## AsCl2Br (P1, triclinic)
GW (G0W0@r2SCAN) results
calculated smallest direct gap: 4.122 eV